| Compound | Space group | System | Theory | Remark | Result |
|---|---|---|---|---|---|
| monoclinic Ga2Si2O7 | C2/m, monoclinic | - | DFT-PBEsol | without LO-TO splitting | highest zone-center phonon frequency 1192 cm-1 |
| rhombohedral ZnLi4N2 | R-3m, rhombohedral | - | DFT-PBEsol | - | bulk modulus 69 GPa |
| orthorhombic Al3Ga3As4Sb2 | Pmm2, orthorhombic | neutral antisite gallium on the antimony sublattice (Ga_Sb) (site 2 of 2), 24-atom cell | HSE12 | - | computed widest gap near the Fermi level 0.376 eV; computed gap between filled and empty levels 0.000 eV; net spin moment of the cell 0.000 μB; largest spin moment on one atom 0.000 μB |
| orthorhombic KRb4I5 | Immm, orthorhombic | neutral interstitial hydrogen atom (H_i), 30-atom cell | DFT-HSE06 | - | largest shift of a host atom 0.114 Å |
| tetragonal Bi4Y5S | I4/m, tetragonal | neutral missing bismuth atom (V_Bi), 30-atom cell, from the pure elements | DFT-HSE06 | doubtful: it includes the strain energy of another functional's geometry | formation energy 3.27 eV |
| trigonal NiSr2F6 | P-3m1, trigonal | - | DD-PBE0 | - | computed band gap 9.76 eV |
| tetragonal GaAg3Sr | I4mm, tetragonal | neutral native gallium interstitial (Ga_i), 25-atom cell, from the pure elements | DFT-HSE06 | doubtful: it includes the strain energy of another functional's geometry | formation energy 0.61 eV |
| CoC4N2H4Cl2 | - | neutral missing carbon atom (V_C) in a sheet, 26-atom cell, from the pure elements | DFT-r2SCAN | doubtful | formation energy 2.40 eV |
| chalcopyrite MgGeP2 | - | silver-for-germanium substitution (Ag_Ge), 12.5% Ag | DFT-r2SCAN | - | lattice constant a 5.757 Å; lattice constant c 10.73 Å; mean distance from the doped site to its 4 nearest neighbours 2.463 Å; change in volume per atom 1.071 % |
| rhombohedral BiY8Te4Se3 | R-3m, rhombohedral | neutral antisite tellurium on the selenium sublattice (Te_Se), 32-atom cell, from the pure elements | DFT-PBEsol | - | formation energy 0.94 eV |
| tetragonal In3Sc2Ca | P4/mmm, tetragonal | - | DFT-PBEsol | - | bulk modulus 58 GPa |
| tetragonal PtV2 | I4/mmm, tetragonal | - | AM05 | - | density of states within about 0.2 eV of the Fermi level 1.196 states/eV per atom; mean Fermi velocity 2.833 10⁵ m/s |